According to r²SCAN, a Nd₂O₃(011̄2) slab [R3̄c] (remark: 4f levels left out) has an ionization energy of 4.28 eV.